Calculated properties

r²SCAN ΔSCF on r²SCAN+rVV10 geometries run on Ru(0001) with one hcp-bound O atom per four top-layer Ru atoms (2×2 periodicity), surface Ru atom (bonded to 9 Ru, and to N of the adsorbate; 1.2 Å below the adsorbate-free surface's top heavy atom) beside intact adsorbed (3-aminopropyl)triethoxysilane, adsorption density 0.57 nm⁻² (remark: its lab check passed, but had no case like this) finished: Ru 3d5/2 BE (vs. EF, one-point calibration to experiment) = 279.68 eV, EB(Ru 3d5/2) − EB(substrate Ru 3d5/2) = -0.31 eV, Ru 3d5/2 BE shift from the substrate line (initial-state part only) = -0.28 eV, final-state relaxation term in BE(Ru 3d5/2) − BE(substrate Ru 3d5/2) = -0.03 eV